{"compound": "cesium strontium bismuth bromide CsSrBiBr6", "space_group": "P312", "system": "neutral antisite Bi on the Br sublattice, 27-site supercell", "method": "r2SCAN+D4", "net magnetic moment of the simulation cell (spin only) [Bohr magnetons]": 2, "maximum atom-resolved spin moment [Bohr magnetons]": 1.010}